{"formula": "GaAlO3", "sg": "R3m", "case": "+1.6% biaxial strain in the (11-20) plane, other dimensions held", "xc": "TASK", "hole mass (harmonic mean over directions) [m_e]": 0.917}
{"formula": "ordered Mg0.6Zn0.4O", "sg": "R-3m", "case": "uniaxial ε_[0001] = +3%, ε_⊥ = 0", "xc": "PBE", "hole mass (harmonic mean over directions) [m_e]": 1.195, "energy relative to the unstrained cell [meV/atom]": 8.066, "uniaxial stress, positive in tension [GPa]": 8.990}
{"formula": "K2Sb4S7", "sg": "C2/c", "xc": "MS2", "remark": "doubtful", "hole mass (harmonic mean over directions) [m_e]": 2.191}
{"formula": "Ga4AlP5", "sg": "Cm", "case": "+1% biaxial strain in the (001) plane", "xc": "PBE", "hole mass (harmonic mean over directions) [m_e]": 0.227, "energy relative to the unstrained cell [meV/atom]": 1.815, "mean in-plane stress, positive in tension [GPa]": 1.485}
{"formula": "AsSbSTe2", "sg": "Cm", "xc": "PBEsol", "remark": "doubtful: the gap is so narrow that the bands may be inverted", "hole mass (harmonic mean over directions) [m_e]": 0.172}
{"formula": "LiNbO3", "sg": "C2/m", "case": "uniaxially strained by +0.8% along [100]", "xc": "PBEsol", "remark": "doubtful", "hole mass (harmonic mean over directions) [m_e]": 1.496}
{"formula": "CuHFCl", "sg": "R3m", "case": "-1% biaxial strain in the (0001) plane", "xc": "r2SCAN+D4", "remark": "doubtful", "hole mass (harmonic mean over directions) [m_e]": 0.976}
{"formula": "ScGaO3", "sg": "R32", "xc": "r2SCAN", "remark": "doubtful", "hole mass (harmonic mean over directions) [m_e]": 1.429}
{"formula": "La2PbZrO6", "sg": "R-3", "xc": "PBE", "hole mass (harmonic mean over directions) [m_e]": 0.945}
{"formula": "Ba2ZrSnO6", "sg": "P4/mmm", "xc": "optB88-vdW", "hole mass (harmonic mean over directions) [m_e]": 1.253}
{"formula": "YAl3B2N6", "sg": "P3m1", "xc": "PBE", "hole mass (harmonic mean over directions) [m_e]": 0.776}
{"formula": "InGaCdO4", "sg": "R3m", "xc": "PBE+D3(BJ)", "hole mass (harmonic mean over directions) [m_e]": 0.845}
{"formula": "CrMo3O12", "sg": "Pm", "xc": "rev-vdW-DF2", "hole mass (harmonic mean over directions) [m_e]": 1.798}
{"formula": "ilmenite-type MgTiO3", "case": "at p = 2.5 GPa", "xc": "r2SCAN", "remark": "doubtful", "hole mass (harmonic mean over directions) [m_e]": 2.389}
{"formula": "ordered Sn0.125Si0.375Ge0.5", "sg": "P-4m2", "case": "uniaxially strained by +0.8% along [001]", "xc": "r2SCAN", "hole mass (harmonic mean over directions) [m_e]": 0.122, "energy relative to the unstrained cell [meV/atom]": 0.487, "uniaxial stress, positive in tension [GPa]": 0.852}
{"formula": "KBiTi2O6", "sg": "Fm-3m", "case": "constrained to the KBiHf2O6 lattice", "xc": "PBE", "remark": "doubtful", "hole mass (harmonic mean over directions) [m_e]": 1.641}
{"formula": "Sr2ZrSnO6", "sg": "P4/mmm", "xc": "r2SCAN", "hole mass (harmonic mean over directions) [m_e]": 1.419}
{"formula": "Na4SnO3", "sg": "Cc", "case": "(100) plane strained biaxially by -1.6%", "xc": "r2SCAN", "hole mass (harmonic mean over directions) [m_e]": 1.977, "energy relative to the unstrained cell [meV/atom]": 1.978, "mean in-plane stress, positive in tension [GPa]": -1.254}
{"formula": "ordered Ta1.5Nb0.5O5", "sg": "Cm", "case": "(100) plane strained biaxially by +0.75%", "xc": "PBEsol", "remark": "doubtful", "hole mass (harmonic mean over directions) [m_e]": 2.092}
{"formula": "ordered Mg0.5Zn0.5SnO3", "sg": "R3", "xc": "PBE", "hole mass (harmonic mean over directions) [m_e]": 2.253}
{"formula": "Ge2In2O5", "sg": "P-3m1", "xc": "rev-vdW-DF2", "hole mass (harmonic mean over directions) [m_e]": 1.230}
{"formula": "La3NbO7", "sg": "Cmcm", "case": "+2.4% uniaxial strain along [100], other dimensions held", "xc": "r2SCAN", "hole mass (harmonic mean over directions) [m_e]": 2.015, "energy relative to the unstrained cell [meV/atom]": 6.310, "uniaxial stress, positive in tension [GPa]": 5.911}
{"formula": "ordered Zn0.5Cd0.5Ga0.5In1.5O4", "sg": "R3m", "xc": "PBEsol", "remark": "doubtful", "hole mass (harmonic mean over directions) [m_e]": 1.510}
{"formula": "MgZnO2", "sg": "C2/m", "case": "-3.6% uniaxial strain along [100], other dimensions held", "xc": "LDA", "remark": "doubtful", "hole mass (harmonic mean over directions) [m_e]": 0.927}